Computed values

| Crystal | Symmetry | Case | Functional | Remark | Typical nearest-neighbor distance d(Ti–Ti) [Å] | Typical interatomic distance from titanium to the closest silicon atom [Å] | Typical nearest-neighbor distance d(Si–Si) [Å] |
|---|---|---|---|---|---|---|---|
| TiSi₂ | Fddd | silicon atoms randomly occupying titanium lattice sites, 6.2 defects per 100 lattice sites, i.e. 19% of the Ti sublattice | PBEsol | many defects may have changed form on relaxing | 3.15 | 2.53 | 2.49 |